DFT results

* epsilon-Ag2V4O11 (C2/m), W on V's site, site 4i at 0.15 0 0.15: r2SCAN with HSE06 band edges (+/0) level relative to the valence band maximum 1.87 eV, (+/0) level's depth below the conduction band minimum 0.03 eV
* Ruddlesden-Popper K₃Zn₂F₇, S_F, 4e (0, 0, 0.31): HSE06 (2+/+) level relative to the valence band maximum 0.13 eV, (2+/+) level's depth below the conduction band minimum 6.50 eV, (+/0) level relative to the valence band maximum 1.97 eV, (+/0) level's depth below the conduction band minimum 4.66 eV, (0/-) level relative to the valence band maximum 3.31 eV, (0/-) level's depth below the conduction band minimum 3.31 eV
* monoclinic zirconium dioxide (#14), (Ti_Zr + Y_Zr) complex: r²SCAN Eb (positive if bound) for (Ti_Zr–Y_Zr)⁻ from Ti_Zr⁰ + Y_Zr⁻ 0.16 eV, Eb (positive if bound) for (Ti_Zr–Y_Zr)²⁻ from Ti_Zr⁻ + Y_Zr⁻ -0.11 eV
* praseodymium oxybromide (PrOBr) (#129), Oᵢ, in the growth limit that most favours this defect: r2SCAN+rVV10 with HSE06 band edges (remark: further charges may be stable) defect formation energy ΔHD,q (q = +2, EF = EV) 1.79 eV, defect formation energy ΔHD,q (q = +1, EF = EV) 2.03 eV, defect formation energy ΔHD,q (q = 0, EF = EV) 2.21 eV, defect formation energy ΔHD,q (q = -1, EF = EV) 5.07 eV, defect formation energy ΔHD,q (q = -2, EF = EV) 8.38 eV
* BiSiSe₃ (#148), N_Se, in the growth limit that most favours this defect: r2SCAN+rVV10 with HSE06 band edges defect formation energy at mid-gap 2.75 eV
* scandium oxysulfide (Sc₂O₂S) (#194), Nd_Sc, in the growth limit that most favours this defect: r2SCAN with HSE06 band edges defect formation energy at mid-gap 1.10 eV
* GaPO4 (C2221), (011) surface, ending in 2 O over O, from the bulk band edges: HSE06 ionisation energy 10.36 eV
* BaGa₂Si₂O₈ (#15), F_O, Wyckoff position 8f (0.14, 0.05, 0.4), at the chemical potential limit most favorable to the defect: r2SCAN with HSE06 band edges defect formation energy ΔHD,q (q = +1, EF = EV) -2.45 eV, defect formation energy ΔHD,q (q = 0, EF = EV) 2.41 eV, defect formation energy ΔHD,q (q = -1, EF = EV) 6.61 eV
* SrSn₂O₃(0 1 0) surface (#54), top layer 2 Sn, then 3 O: r2SCAN+rVV10 Δz of surface Sn (positive away from the slab center) 0.01 Å
* C8H4ClN2OTl (P21/c), (001) surface, ending in half a plane of H over Cl: r2SCAN+rVV10 surface energy γ 0.13 J m-2
* Mg2SnSiP4 (I-4), C on P's site: HSE06 (0/-) level relative to the valence band maximum 0.43 eV, (0/-) level's depth below the conduction band minimum 1.91 eV
* rock-salt barium sulphide, P_S: r2SCAN+rVV10 with HSE06 band edges (remark: further charges may be stable) full width at half maximum of the emission band at 300 K for hole capture at charge -1 0.38 eV